Al2O3: α-Al2O3 with 1 C, 2 O and 2 H added, and 1 Al removed, in charge state −1, structure e7ac86 by r²SCAN → energy from the start -2.94 eV
Si: silicon with 1 As, 2 N and 1 H added, in charge state +1, structure e99c95 by r²SCAN → energy from the start -0.87 eV
WS2: monolayer WS2 with 3 S removed, structure b2903f by PBEsol → energy from the start -0.27 eV
InP: InP with 1 Si and 2 H added, and 2 In removed, structure c06120 by PBEsol → energy from the start -0.26 eV
defect complex formed in monoclinic ZrO2 by adding 2 Al and 1 O and removing 2 Zr (−1 charge state, configuration 705309) by PBEsol → energy from the start -0.47 eV
TiN: the TiN(001) surface with 2 Al added and 1 N removed, structure 66048e by PBEsol → energy from the start 3.02 eV
(−111) facet of monoclinic HfO2 after addition of 1 carbon, 2 fluorine and 3 hydrogen atoms (geometry 567991) by PBEsol → energy from the start -5.80 eV
Ru: the Ru(0001) surface with 1 N, 1 O, 1 Ru and 1 H added, structure 3b9266 by PBEsol → energy from the start 0.03 eV
MoTe2: monolayer MoTe2 with 1 N, 1 O and 1 H added, and 1 Mo removed, structure 1a2d4e by r²SCAN → energy from the start 0.51 eV
CdTe: CdTe with 2 Cl added and 3 Te removed, in charge state +2, structure 483948 by PBEsol → energy from the start -0.31 eV
MoS2: monolayer MoS2 with 1 H added and 3 Mo removed, structure fb6acd by r²SCAN → energy from the start -2.88 eV
SiO2: α-quartz with 2 O added, structure da75fe by r²SCAN → energy from the start -3.76 eV